CCCCO adsorbed on Ru(10-11); optB88-vdW//rev-vdW-DF2 (remark: the same calculation in rev-vdW-DF2 missed its lab check); ΔE_f (vs. CH4(g), H2O(g), H2(g)) 5.28 eV